DFT (LDA) run on TeS2 (P63/mmc) (remark: doubtful: it includes the strain energy of another functional's geometry) finished: energy per atom referenced to the P212121 structure = 90.60 meV per atom